Ag2P3O9 [#193], (10-11)-oriented surface
functional: r2SCAN
vacuum work function: 7.78 eV

RbInTe2 [#140], neutral indium vacancy defect, in the indium-rich limit
functional: r²SCAN+rVV10
defect formation enthalpy ΔHf: 3.44 eV

Na2VO3 [#62]
functional: r2SCAN
formation enthalpy: -2.33 eV per atom

SrGaGeH [#156], (0001)-oriented surface
functional: r2SCAN
remark: may be polar
surface formation energy: 0.69 J/m^2

Zn7TiTa8O28 [#1]
functional: r2SCAN
rigidity modulus: 51 GPa
modulus of elasticity in tension: 134 GPa

NbMn2 [#194], (10-10)-oriented surface
functional: r2SCAN
surface formation energy: 2.24 J/m^2

PrTh4N5 [I4/m], neutral N vacancy, N-rich
functional: r2SCAN
defect formation enthalpy ΔHf: 4.13 eV

In2Ge2O7 [Fd-3m], (100) surface
functional: r2SCAN
surface formation energy: 1.55 J/m^2